Relaxed structures from a DFT study of these cases:
- a Ga dangling bond (backed by three N) with Mg in place of the Ga near the interface of SiO2 on the polar faces of Al0.25Ga0.75N
- a Ga dangling bond (backed by three N) near the interface of SiO2 on the polar faces of Al0.25Ga0.75N

They can include metastable forms and reference structures, such as a clean host or a free molecule. Learned potentials proposed many of the starting structures, and made any amorphous part.

A periodic cell (Al20Ga58H5MgN75O73Si33, charge +2), relaxed in r2SCAN:
265
Lattice="11.4786 0 0 -0.4415 11.4701 0 0.8757 -0.6175 24.9292" pbc="T T T"
N 8.437 7.204 0.511
N 2.238 8.87 0.46
N 4.552 11.097 0.584
N 9.344 4.186 0.7
N 3.236 5.746 0.731
N 0.102 6.476 0.71
N 5.364 7.962 0.697
N 1.827 0.454 0.85
N 6.182 4.927 0.753
N 7.718 10.348 0.839
N 10.311 1.16 0.935
N 7.162 1.936 0.867
N 4.07 2.723 0.945
N 0.974 3.428 0.854
N 10.696 9.595 0.85
Ga 10.237 7.742 1.238
Ga 4.034 9.329 1.219
Ga 6.73 0.113 1.338
Ga 3.68 0.88 1.319
Ga 11.096 4.731 1.346
Ga 7.974 5.434 1.267
Ga 1.858 7.062 1.276
Ga 7.16 8.542 1.313
Al 0.992 10.105 1.283
Ga 8.953 2.421 1.409
Ga 2.725 4.004 1.433
Al 4.959 6.206 1.388
Al 9.42 10.883 1.431
Al 0.534 1.689 1.45
Ga 5.845 3.201 1.497
N 10.22 7.75 3.223
N 4.046 9.256 3.23
N 1.043 10.021 3.206
N 6.711 0.12 3.296
N 3.664 0.891 3.294
N 0.569 1.681 3.322
N 11.115 4.723 3.299
N 7.975 5.476 3.26
N 4.946 6.247 3.291
N 1.915 7.043 3.269
N 7.098 8.513 3.265
N 9.381 10.827 3.311
N 8.913 2.438 3.358
N 5.846 3.238 3.416
N 2.751 4.031 3.37
Ga 1.886 0.364 3.88
Ga 10.268 1.156 3.923
Ga 9.339 4.241 3.932
Al 6.256 5.007 3.931
Al 3.203 5.78 3.924
Ga 0.112 6.512 3.885
Ga 8.457 7.252 3.889
Al 5.362 8.015 3.873
Al 2.321 8.791 3.887
Ga 10.722 9.534 3.855
Ga 7.597 10.305 3.906
Ga 4.511 11.051 3.912
Ga 7.146 1.904 3.961
Ga 4.059 2.69 3.953
Ga 0.978 3.469 3.954
N 1.872 0.38 5.834
N 6.26 5.004 5.836
N 3.172 5.786 5.839
N 8.462 7.273 5.846
N 5.349 8.047 5.793
N 2.339 8.766 5.826
N 10.709 9.545 5.809
N 10.262 1.15 5.865
N 7.127 1.87 5.904
N 4.051 2.688 5.904
N 0.946 3.482 5.895
N 9.391 4.245 5.89
N 0.135 6.48 5.873
N 7.555 10.341 5.868
N 4.534 11.04 5.884
Ga 8.915 2.426 6.45
Ga 10.242 7.77 6.44
Al 4.079 9.286 6.447
Ga 0.99 10.064 6.441
Ga 9.363 10.817 6.424
Al 6.697 0.119 6.478
Ga 3.64 0.874 6.472
Ga 0.554 1.671 6.481
Ga 5.836 3.217 6.495
Ga 2.724 3.999 6.494
Al 11.135 4.727 6.475
Ga 8.019 5.493 6.511
Ga 4.941 6.271 6.536
Al 1.873 7.011 6.456
Ga 7.113 8.535 6.483
N 6.692 0.136 8.378
N 3.614 0.911 8.435
N 0.586 1.638 8.437
N 8.907 2.405 8.376
N 11.146 4.69 8.375
N 1.88 6.985 8.384
N 10.212 7.791 8.389
N 4.12 9.26 8.364
N 0.99 10.128 8.417
N 9.364 10.809 8.362
N 5.815 3.247 8.46
N 2.758 3.955 8.45
N 7.985 5.466 8.47
N 7.077 8.503 8.451
N 4.991 6.254 8.557
Ga 11.532 6.5 8.95
Ga 2.326 8.808 8.906
Al 1.889 0.411 9.001
Ga 10.249 1.132 8.966
Ga 7.144 1.924 9.041
Al 4.064 2.695 8.964
Ga 9.365 4.178 8.995
Ga 10.682 9.562 9.019
Ga 7.589 10.312 8.979
Ga 4.501 11.064 9.028
Ga 1.007 3.429 9.139
Ga 8.457 7.265 9.087
Al 5.365 8.037 9.145
Al 6.281 4.963 9.152
Ga 3.21 5.691 9.173
N 4.111 2.681 10.8
N 10.234 1.14 10.873
N 9.381 4.1 10.911
N 11.55 6.548 10.884
N 2.281 8.802 10.858
N 7.616 10.32 10.894
N 1.904 0.433 10.957
N 7.196 1.924 11
N 8.484 7.268 11.03
N 10.697 9.6 11.012
N 4.469 11.035 11.023
N 0.93 3.359 11.098
N 6.317 4.941 11.124
N 5.305 8.12 11.112
N 3.117 5.834 11.191
Al 1.797 7.076 11.18
Ga 1.009 10.11 11.368
Ga 6.713 0.126 11.543
Ga 3.708 0.995 11.457
Ga 11.098 4.756 11.508
Ga 9.341 10.861 11.527
Al 0.487 1.587 11.55
Al 8.966 2.376 11.577
Ga 5.764 3.111 11.66
Ga 8.159 5.452 11.676
Ga 4.946 6.267 11.749
Ga 7.154 8.565 11.653
Al 3.902 9.344 11.714
Ga 10.239 7.793 11.764
Mg 2.206 4.48 12.576
O 5.059 2.043 13.128
O 11.708 1.015 13.169
O 9.22 5.4 13.191
O 2.955 9.534 13.234
O 6.926 -0.149 13.297
O 9.273 2.14 13.268
O 0.35 5.118 13.254
H 10.556 7.938 13.259
O 7.607 8.875 13.396
O 5.197 6.109 13.553
O 9.105 11.037 13.647
Si 10.287 1.084 13.943
Si 7.55 10.357 14.007
Si 10.47 5.257 14.191
O 3.14 4.842 14.559
Si 5.347 2.138 14.741
O 6.539 3.273 14.835
Si 4.246 6.162 14.836
O 3.237 7.418 14.76
Si 3.176 9.044 14.784
O 10.445 3.934 15.098
O 4.619 9.668 15.116
O 10.393 6.493 15.242
O 3.935 2.563 15.438
O 5.697 0.794 15.542
O 10.649 1.387 15.489
O 1.333 3.01 15.612
O 7.096 10.392 15.557
Si 2.809 3.663 15.715
O 7.992 5.46 15.809
O 2.027 9.401 15.869
Si 5.537 10.719 15.928
Si 11.22 2.841 15.979
Si 7.331 3.961 16.086
O 5.09 6.222 16.235
Si 9.151 6.57 16.285
O 8.789 8.155 16.503
O 8.389 2.912 16.7
O 11.037 9.572 16.68
O 2.949 4.426 17.089
O 6.176 4.125 17.219
Si 1.083 9.284 17.198
Si 9.581 9.3 17.37
O 5.146 10.421 17.45
O 10.829 3.03 17.543
Si 5.743 5.624 17.648
O 9.641 6.08 17.745
O 8.689 10.634 17.655
O 1.156 7.835 17.976
Si 9.275 2.892 18.072
O 1.565 10.437 18.248
O 7.083 6.218 18.399
Si 3.235 4.689 18.653
O 4.569 5.608 18.746
O 9.114 1.506 18.854
Si 8.573 5.701 18.907
O 9.965 8.817 18.875
Si 8.61 -0.016 18.983
O 8.735 4.085 19.042
Si 5.104 10.928 18.98
O 4.567 0.747 19.088
O 1.976 5.524 19.183
O 7.036 -0.022 19.252
O 3.508 3.277 19.344
Si 1.463 7.044 19.385
Si 1.791 -0.417 19.743
O 2.14 1.158 19.85
Si 3.643 1.786 19.924
O 4.631 9.656 19.892
O 2.66 7.858 20.097
Si 10.058 9.762 20.204
O 11.318 10.759 20.192
O 8.992 6.419 20.286
O 8.783 10.729 20.294
O 11.65 6.833 20.358
Si 3.377 9.13 20.783
O 2.321 10.353 20.827
Si 10.238 7.07 21.1
O 4.329 1.966 21.381
O 10.104 8.66 21.361
O 5.761 -0.191 22.076
O 3.665 8.71 22.333
Si 5.168 1.23 22.536
O 10.096 6.439 22.619
O 5.295 4.196 23.239
O 1.523 7.339 23.243
O 6.134 8.669 23.173
O 6.369 2.003 23.323
O 11.461 4.262 23.306
O 2.706 4.729 23.345
O 10.11 1.935 23.406
O 8.746 4.147 23.388
O 7.361 6.27 23.412
O 1.473 0.92 23.497
O 4.661 6.615 23.537
Ga 5.951 10.407 23.53
O 8.14 -0.536 23.569
O 8.704 8.343 23.561
Si 2.645 8.421 23.577
O 10.278 10.374 23.618
O 4.046 0.721 23.66
Ga 6.987 3.793 23.729
Ga 1.138 5.599 23.679
Si 8.923 6.758 23.694
O 1.936 9.9 23.667
Si 10.164 3.482 23.809
Si 6.116 7.264 23.847
Ga 11.212 0.618 23.875
Si 4.149 5.101 23.862
Si 2.651 -0.013 24.012
Si 8.804 9.875 23.99
H 8.021 1.293 24.77
H 1.875 2.806 24.757
H 11.514 9.068 24.757
H 5.025 2.146 24.86

A periodic cell (Al20Ga58H5MgN75O73Si33, charge +2), relaxed in r2SCAN:
265
Lattice="11.4786 0 0 -0.4415 11.4701 0 0.8757 -0.6175 24.9292" pbc="T T T"
N 2.301 8.829 0.445
N 8.498 7.17 0.489
N 4.625 11.059 0.591
N 9.408 4.15 0.694
N 3.299 5.709 0.729
N 0.164 6.438 0.71
N 5.423 7.926 0.688
N 6.246 4.892 0.751
N 10.758 9.557 0.849
N 7.786 10.316 0.845
N 1.887 0.411 0.867
N 10.377 1.124 0.935
N 7.228 1.899 0.871
N 1.038 3.389 0.856
N 4.135 2.688 0.95
Ga 10.296 7.705 1.229
Ga 4.095 9.292 1.214
Ga 6.798 0.077 1.349
Ga 3.747 0.841 1.315
Ga 11.16 4.694 1.343
Ga 8.039 5.403 1.257
Ga 1.922 7.027 1.269
Ga 7.223 8.507 1.303
Al 1.056 10.06 1.278
Ga 9.02 2.385 1.408
Ga 2.788 3.968 1.433
Al 5.022 6.172 1.383
Al 9.488 10.847 1.435
Al 0.598 1.651 1.457
Ga 5.912 3.165 1.498
N 10.282 7.718 3.217
N 4.113 9.224 3.224
N 1.108 9.983 3.203
N 6.78 0.085 3.306
N 3.732 0.854 3.292
N 0.633 1.644 3.327
N 11.18 4.688 3.295
N 8.044 5.446 3.252
N 5.013 6.215 3.286
N 1.98 7.011 3.264
N 7.167 8.48 3.26
N 9.45 10.792 3.315
N 8.982 2.402 3.359
N 5.915 3.202 3.415
N 2.815 3.994 3.369
Ga 1.956 0.325 3.879
Ga 10.334 1.119 3.932
Ga 9.403 4.207 3.928
Al 6.326 4.974 3.924
Al 3.269 5.747 3.915
Ga 0.174 6.481 3.877
Ga 8.525 7.22 3.893
Al 5.431 7.986 3.867
Al 2.39 8.759 3.883
Ga 10.792 9.497 3.86
Ga 7.669 10.267 3.914
Ga 4.579 11.016 3.918
Ga 7.216 1.868 3.968
Ga 4.127 2.652 3.952
Ga 1.041 3.433 3.956
N 1.942 0.345 5.83
N 6.333 4.975 5.825
N 3.239 5.757 5.825
N 5.423 8.027 5.786
N 2.41 8.743 5.816
N 10.782 9.515 5.816
N 10.329 1.113 5.874
N 7.199 1.839 5.909
N 4.119 2.654 5.898
N 1.007 3.448 5.893
N 9.454 4.216 5.884
N 0.193 6.456 5.861
N 8.534 7.248 5.856
N 7.631 10.309 5.879
N 4.604 11.011 5.889
Al 1.936 6.988 6.43
Al 6.77 0.087 6.485
Ga 3.706 0.844 6.482
Ga 0.625 1.63 6.484
Ga 8.987 2.401 6.459
Ga 5.904 3.189 6.491
Ga 2.79 3.966 6.482
Al 11.196 4.703 6.466
Ga 8.087 5.465 6.515
Ga 5.016 6.25 6.509
Ga 10.313 7.746 6.462
Ga 7.18 8.506 6.497
Al 4.147 9.258 6.453
Ga 1.063 10.035 6.457
Ga 9.437 10.78 6.451
N 1.94 6.97 8.336
N 6.774 0.104 8.387
N 3.682 0.884 8.439
N 0.657 1.584 8.431
N 8.991 2.387 8.383
N 5.882 3.227 8.447
N 2.82 3.927 8.43
N 11.201 4.673 8.361
N 10.289 7.78 8.422
N 4.19 9.232 8.371
N 1.071 10.101 8.425
N 9.448 10.767 8.393
N 8.05 5.45 8.474
N 5.073 6.249 8.51
N 7.146 8.483 8.471
Ga 2.39 8.772 8.925
Ga 10.323 1.099 8.987
Ga 7.221 1.906 9.027
Al 4.135 2.668 8.963
Ga 9.432 4.169 9.023
Ga 0.141 6.47 8.953
Ga 7.673 10.284 9.015
Ga 4.57 11.04 9.029
Al 1.967 0.371 9.058
Ga 1.042 3.385 9.087
Al 6.331 4.95 9.135
Ga 3.287 5.702 9.07
Ga 8.531 7.244 9.108
Ga 10.797 9.544 9.094
Al 5.431 8.011 9.161
N 4.138 2.698 10.792
N 10.293 1.106 10.888
N 9.443 4.11 10.939
N 0.159 6.514 10.887
N 2.362 8.727 10.856
N 7.704 10.291 10.935
N 1.994 0.402 11.004
N 7.28 1.91 10.975
N 0.947 3.291 11.036
N 4.547 11.016 11.017
N 6.333 4.934 11.096
N 3.23 5.809 11.051
N 8.542 7.259 11.058
N 10.837 9.595 11.107
Al 1.888 7 11.205
N 5.363 8.098 11.156
Ga 6.792 0.118 11.53
Ga 3.816 0.992 11.497
Ga 11.203 4.688 11.535
Al 0.539 1.532 11.577
Al 9.028 2.369 11.578
Ga 5.845 3.076 11.581
Mg 2.773 3.933 11.619
Ga 1.195 10.079 11.621
Ga 9.428 10.833 11.587
Ga 8.148 5.423 11.668
Ga 10.334 7.755 11.745
Ga 7.212 8.555 11.713
Al 3.946 9.346 11.668
Ga 4.988 6.243 11.798
O 5.095 1.968 13.024
O 2.644 9.79 13.105
O 11.713 0.92 13.189
O 6.947 -0.046 13.298
O 9.334 2.141 13.264
O 11.42 5.138 13.278
H 10.476 7.878 13.278
O 8.73 5.232 13.364
O 7.51 8.93 13.48
O 4.988 5.972 13.612
O 9.079 11.039 13.752
Si 10.303 1.076 13.983
Si 7.487 10.427 14.072
Si 10.113 5.231 14.207
O 3.299 7.71 14.517
Si 5.187 2.285 14.631
Si 2.997 9.287 14.667
O 6.372 3.412 14.765
Si 4.111 6.35 14.918
O 4.387 10.057 14.879
O 3.673 2.785 14.979
O 2.912 5.243 15.102
O 10.164 4.006 15.241
O 10.092 6.564 15.156
O 10.63 1.456 15.513
O 5.523 1.037 15.585
O 6.89 10.519 15.581
O 1.144 3.236 15.698
Si 2.667 3.782 15.775
O 7.748 5.593 15.847
O 1.893 9.51 15.818
Si 5.33 10.933 15.862
Si 11.06 2.948 16.043
Si 7.119 4.077 16.058
O 4.973 6.551 16.31
Si 8.929 6.678 16.274
O 8.627 8.276 16.49
O 10.921 9.643 16.631
O 8.137 3.011 16.721
O 5.927 4.279 17.137
Si 0.963 9.375 17.163
O 3.056 3.85 17.311
Si 9.471 9.393 17.338
O 4.827 10.545 17.336
O 10.608 3.062 17.6
O 8.625 10.753 17.61
Si 5.568 5.773 17.652
O 9.453 6.178 17.721
O 1.063 7.915 17.902
Si 9.042 2.967 18.082
O 1.435 10.517 18.232
O 6.909 6.31 18.445
Si 3.135 4.617 18.719
O 4.391 5.646 18.741
O 9.86 8.896 18.834
Si 8.459 0.03 18.942
O 8.846 1.588 18.874
O 1.816 5.524 18.933
Si 8.408 5.791 18.907
Si 4.907 10.995 18.891
O 6.882 -0.097 19.121
O 4.473 0.879 19.097
O 8.54 4.176 19.051
Si 1.368 7.045 19.264
Si 1.667 -0.391 19.756
O 3.369 3.411 19.751
O 4.435 9.724 19.799
O 2.08 1.159 19.954
Si 3.56 1.839 20.047
O 2.592 7.788 20.015
Si 9.933 9.828 20.172
O 11.168 10.86 20.163
O 8.885 6.499 20.273
O 11.563 6.864 20.257
O 8.633 10.767 20.253
Si 3.248 9.089 20.712
O 2.121 10.246 20.813
Si 10.176 7.115 21.042
O 10.036 8.708 21.314
O 4.312 1.885 21.479
O 5.845 -0.229 22.074
O 3.639 8.662 22.242
Si 5.227 1.168 22.567
O 10.1 6.448 22.553
O 5.353 4.162 23.238
O 1.555 7.301 23.241
O 6.135 8.633 23.162
O 6.422 1.964 23.342
O 11.494 4.26 23.288
O 10.191 1.902 23.4
O 8.8 4.107 23.382
O 2.757 4.681 23.353
O 7.4 6.236 23.401
O 1.555 0.881 23.505
O 4.696 6.58 23.529
Si 2.692 8.375 23.547
Ga 6.02 10.369 23.535
O 8.205 -0.566 23.574
O 8.722 8.319 23.57
O 10.344 10.337 23.622
O 4.142 0.62 23.711
Ga 7.043 3.759 23.729
Ga 1.195 5.563 23.677
Si 8.962 6.733 23.671
O 1.991 9.854 23.681
Si 10.221 3.45 23.802
Si 6.155 7.229 23.837
Ga 11.288 0.581 23.873
Si 4.202 5.06 23.859
Si 2.717 -0.065 24.033
Si 8.869 9.847 23.997
H 8.085 1.251 24.774
H 1.942 2.764 24.759
H 11.577 9.032 24.757
H 5.095 2.115 24.866

A periodic cell (Al20Ga58H5MgN75O73Si33, charge +2), relaxed in r2SCAN:
265
Lattice="11.4786 0 0 -0.4415 11.4701 0 0.8757 -0.6175 24.9292" pbc="T T T"
N 8.424 7.205 0.51
N 2.224 8.872 0.462
N 4.537 11.096 0.584
N 9.329 4.186 0.7
N 3.223 5.747 0.729
N 0.088 6.476 0.708
N 5.351 7.96 0.697
N 1.813 0.455 0.848
N 6.168 4.927 0.753
N 10.682 9.595 0.849
N 7.702 10.346 0.836
N 10.295 1.161 0.936
N 7.146 1.935 0.868
N 4.054 2.723 0.946
N 0.959 3.428 0.853
Ga 10.222 7.742 1.236
Ga 4.02 9.328 1.22
Ga 6.714 0.112 1.339
Ga 3.664 0.879 1.321
Ga 11.081 4.731 1.343
Ga 7.959 5.435 1.267
Ga 1.844 7.062 1.274
Ga 7.145 8.541 1.313
Al 0.977 10.106 1.283
Ga 8.936 2.421 1.408
Ga 2.709 4.004 1.432
Al 4.944 6.206 1.389
Al 9.404 10.882 1.428
Al 0.519 1.689 1.45
Ga 5.829 3.2 1.497
N 10.201 7.748 3.22
N 4.028 9.255 3.23
N 1.025 10.021 3.207
N 6.691 0.119 3.296
N 3.645 0.89 3.296
N 0.551 1.68 3.322
N 11.096 4.721 3.297
N 7.956 5.474 3.26
N 4.927 6.245 3.292
N 1.897 7.042 3.267
N 7.079 8.512 3.265
N 9.363 10.825 3.308
N 8.893 2.436 3.358
N 5.825 3.237 3.416
N 2.732 4.03 3.369
Ga 1.868 0.363 3.884
Ga 10.25 1.155 3.918
Ga 9.32 4.239 3.929
Al 6.237 5.004 3.933
Al 3.184 5.778 3.925
Ga 0.093 6.511 3.882
Ga 8.439 7.251 3.888
Al 5.343 8.014 3.874
Al 2.302 8.789 3.886
Ga 10.703 9.532 3.853
Ga 7.578 10.304 3.904
Ga 4.491 11.05 3.914
Ga 7.125 1.903 3.961
Ga 4.039 2.689 3.956
Ga 0.96 3.468 3.953
N 1.85 0.378 5.839
N 6.237 4.999 5.839
N 3.15 5.782 5.84
N 8.441 7.27 5.845
N 5.327 8.045 5.794
N 2.317 8.762 5.823
N 10.687 9.541 5.808
N 10.239 1.148 5.86
N 7.099 1.868 5.904
N 4.026 2.687 5.906
N 0.925 3.482 5.894
N 9.368 4.242 5.889
N 0.113 6.478 5.868
N 7.531 10.339 5.866
N 4.508 11.037 5.887
Ga 8.889 2.421 6.442
Ga 10.221 7.764 6.439
Al 4.054 9.282 6.449
Ga 0.969 10.059 6.439
Ga 9.339 10.814 6.418
Al 6.673 0.116 6.477
Ga 3.618 0.876 6.479
Ga 0.529 1.672 6.478
Ga 5.808 3.214 6.504
Ga 2.7 3.997 6.504
Al 11.113 4.727 6.47
Ga 7.996 5.49 6.509
Ga 4.919 6.268 6.537
Al 1.85 7.008 6.454
Ga 7.092 8.531 6.481
N 6.663 0.131 8.377
N 3.588 0.915 8.446
N 0.554 1.641 8.433
N 8.875 2.397 8.366
N 11.116 4.693 8.369
N 1.852 6.98 8.377
N 10.188 7.783 8.388
N 7.055 8.498 8.449
N 4.09 9.253 8.366
N 0.965 10.121 8.416
N 9.335 10.805 8.354
N 5.78 3.243 8.472
N 2.725 3.955 8.462
N 7.959 5.463 8.469
N 4.968 6.25 8.556
Ga 2.298 8.793 8.916
Al 1.855 0.409 8.985
Ga 10.218 1.126 8.958
Ga 7.114 1.919 9.044
Al 4.03 2.701 8.998
Ga 9.34 4.169 8.979
Ga 11.511 6.495 8.963
Ga 10.65 9.556 9.007
Ga 7.561 10.308 8.977
Ga 4.474 11.056 9.026
Ga 0.965 3.437 9.144
Ga 8.434 7.26 9.086
Al 5.343 8.033 9.141
Al 6.256 4.958 9.155
Ga 3.183 5.699 9.174
N 4.05 2.699 10.845
N 1.861 0.428 10.934
N 10.2 1.13 10.865
N 9.335 4.071 10.883
N 11.522 6.545 10.896
N 2.247 8.79 10.872
N 7.585 10.315 10.89
N 7.162 1.911 11.001
N 8.464 7.258 11.038
N 10.659 9.597 10.995
N 4.435 11.026 11.024
N 0.864 3.368 11.102
N 6.303 4.931 11.129
N 5.289 8.118 11.103
N 3.111 5.842 11.183
Al 1.767 7.062 11.239
Ga 0.967 10.104 11.333
Ga 3.661 0.978 11.412
Ga 6.681 0.115 11.548
Al 0.448 1.585 11.534
Ga 9.309 10.855 11.52
Al 8.933 2.358 11.57
Ga 11.037 4.785 11.586
Ga 8.162 5.44 11.646
Ga 5.738 3.101 11.676
Ga 4.94 6.27 11.744
Ga 7.133 8.561 11.65
Al 3.883 9.327 11.716
Ga 10.219 7.794 11.77
Mg 2.27 4.418 12.506
O 9.519 5.4 13.037
O 11.697 1.014 13.154
O 5.094 2.069 13.164
O 6.913 -0.176 13.298
O 9.269 2.154 13.265
O 0.542 5.177 13.284
H 10.557 7.999 13.255
O 2.987 9.471 13.253
O 7.625 8.866 13.386
O 5.231 6.152 13.544
O 9.097 11.046 13.639
Si 10.283 1.093 13.935
Si 7.554 10.345 14.003
Si 10.656 5.295 14.201
O 3.228 4.815 14.556
Si 5.407 2.149 14.766
O 6.605 3.281 14.836
Si 4.297 6.15 14.842
O 3.276 7.397 14.831
Si 3.208 9.021 14.81
O 10.561 3.959 15.079
O 4.633 9.682 15.142
O 10.459 6.524 15.232
O 10.672 1.402 15.474
O 4.019 2.57 15.512
O 5.771 0.803 15.561
O 1.41 2.974 15.607
O 7.123 10.371 15.557
Si 2.873 3.661 15.722
O 8.07 5.46 15.76
O 2.046 9.392 15.878
Si 5.572 10.721 15.943
Si 11.293 2.834 15.967
Si 7.405 3.966 16.077
O 5.169 6.197 16.226
Si 9.208 6.574 16.27
O 8.829 8.151 16.497
O 8.476 2.926 16.68
O 11.064 9.579 16.693
O 2.958 4.462 17.083
O 6.266 4.121 17.227
Si 1.109 9.282 17.208
Si 9.606 9.3 17.374
O 10.902 3.026 17.532
O 5.196 10.425 17.469
Si 5.806 5.613 17.646
O 9.696 6.074 17.727
O 8.706 10.628 17.658
O 1.177 7.836 17.991
Si 9.348 2.892 18.061
O 1.6 10.436 18.253
O 7.144 6.218 18.389
Si 3.274 4.701 18.646
O 4.624 5.599 18.736
O 9.17 1.505 18.837
Si 8.632 5.698 18.897
O 9.984 8.814 18.879
Si 8.643 -0.009 18.985
O 8.806 4.083 19.033
Si 5.141 10.939 18.996
O 4.596 0.751 19.095
O 2.031 5.54 19.205
O 7.071 0.003 19.269
O 3.542 3.279 19.321
Si 1.498 7.053 19.401
Si 1.819 -0.409 19.741
O 2.16 1.169 19.835
Si 3.664 1.794 19.916
O 4.668 9.668 19.91
O 2.688 7.882 20.105
Si 10.086 9.762 20.207
O 11.349 10.755 20.19
O 9.039 6.416 20.277
O 8.816 10.735 20.297
O 11.689 6.831 20.378
Si 3.405 9.151 20.795
O 2.355 10.379 20.833
Si 10.27 7.071 21.108
O 4.332 1.978 21.381
O 10.134 8.662 21.366
O 5.753 -0.186 22.08
O 3.67 8.727 22.349
Si 5.159 1.234 22.539
O 10.102 6.441 22.626
O 5.286 4.2 23.237
O 1.523 7.339 23.238
O 6.135 8.67 23.176
O 6.359 2.005 23.331
O 11.453 4.259 23.309
O 2.696 4.73 23.342
O 10.095 1.936 23.406
O 8.736 4.151 23.387
O 7.354 6.273 23.41
O 1.459 0.922 23.497
O 4.652 6.617 23.535
Ga 5.939 10.407 23.532
O 8.128 -0.534 23.569
O 8.703 8.345 23.552
Si 2.637 8.426 23.579
O 10.265 10.377 23.621
O 4.031 0.724 23.656
Ga 6.977 3.794 23.73
Ga 1.129 5.6 23.676
Si 8.918 6.76 23.692
O 1.919 9.901 23.666
Si 10.152 3.483 23.809
Si 6.108 7.264 23.846
Ga 11.198 0.621 23.875
Si 4.139 5.103 23.86
Si 2.638 -0.011 24.01
Si 8.791 9.876 23.988
H 8.004 1.292 24.771
H 1.86 2.805 24.756
H 11.501 9.068 24.756
H 5.009 2.144 24.861
